Calculated properties

* hydroxylated (-111) surface of monoclinic HfO2 with 2.3 terminal and 2.3 bridging OH groups per nm², C atom (in C8H19HfO3; bonded to 3 H and C; one of 6 alike) of the adsorbed product of the step O-Hf(OtBu)3* + H2O → O-Hf(OH)(OtBu)2* + tBuOH (earlier: Hf(OtBu)4 binds at O-H and loses OtBu as tBuOH), adsorbate coverage of 0.76 per nm²: PBEsol ΔSCF on r2SCAN+rVV10 geometries (remark: not checked against measurements; the product may have lower forms) core-level C 1s binding-energy shift (relative to C bonded to 3 H and C in gaseous Hf(OtBu)4) 0.25 eV
* amorphous SiO2 with a surface OH density of 4.1 nm⁻², C atom (in C3H9OSi; bonded to 3 H and C) of the adsorbed product of the step O-H* + SiHMe(OEt)2 → O-SiHMe(OEt)* + EtOH, adsorbate coverage of 0.69 per nm²: HSE06 ΔSCF on r2SCAN+rVV10 geometries (remark: not checked against measurements; one small patch, and a learned potential made the glass; the surface is metastable, as it has a lower form; the product may have lower forms) core-level C 1s binding-energy shift (relative to C bonded to 3 H and C in gaseous SiHMe(OEt)2) -0.16 eV
* hydroxylated (0001) surface of α-Al2O3 with a bridging OH density of 15.3 nm⁻², C atom (in a molecule with no bond to the surface; bonded to 3 C and Ru; one of 2 alike) of intact adsorbed Ru(EtCp)2, adsorbate coverage of 0.73 per nm²: HSE06 ΔSCF on r2SCAN+rVV10 geometries (remark: not checked against measurements) core-level C 1s binding-energy shift (relative to C bonded to 3 C and Ru in gaseous Ru(EtCp)2) -0.85 eV